First-principles data

According to DFT-r2SCAN, the (100) face of ordered Ca<sub>3</sub>Ga<sub>0.5</sub>Al<sub>0.5</sub> in I4/mmm (7.9 Å thin film) has a surface formation energy of 0.60 J m⁻².
According to DFT-PBEsol, the (100) surface of Cd3Hg2S4Se in I-4m2 (6.3 Å film) has a surface formation energy of 0.37 J m⁻².
According to DFT (LDA), the (100) face of Co<sub>2</sub>LaSiP in I4mm (7.9 Å thin film) (remark: doubtful: it includes the strain energy of another functional's geometry) has a surface formation energy of 1.63 J m⁻².
According to PET-MAD-S 1.6 (machine-learned potential), the (110) surface of MoP in I41md (7.9 Å film) has a surface formation energy of 1.96 J m⁻².
According to PET-OMat-S (machine-learned potential), the (10-11) face of Mn (manganese) in R-3m (10.6 Å thin film) has a surface formation energy of 2.63 J m⁻².
At the DFT-PBEsol level, the (010) face of TlI<sub>3</sub> (thallium triiodide) in Pnma (6.2 Å thin film) shows a surface formation energy of 0.06 J m⁻².
According to DFT-r2SCAN, the (100) face of Pt<sub>2</sub>RhB in Pmmn (4.2 Å thin film) has a surface formation energy of 2.30 J m⁻².
At the DFT-r2SCAN level, the (100) face of Sn<sub>3</sub>FeLa in I4mm (7.0 Å thin film) (remark: doubtful: it includes the strain energy of another functional's geometry) shows a surface formation energy of 0.60 J m⁻².
According to DFT-PBEsol, the (100) face of Sn<sub>4</sub>CdSe<sub>5</sub> in I4/m (9.3 Å thin film) has a surface formation energy of 0.34 J m⁻².
According to DFT-r2SCAN, the (010) surface of Zr2PtGe in P21/m (7.8 Å film) has a surface formation energy of 1.83 J m⁻².
According to DFT-PBEsol, the (010) surface of La2NiAu2 in C2/m (8.0 Å film) has a surface formation energy of 1.17 J m⁻².
At the HSE12s level, the (10-10) face of Al<sub>5</sub>Si in P-62m (12.7 Å thin film) (remark: doubtful: it includes the strain energy of another functional's geometry) shows a surface formation energy of 1.02 J m⁻².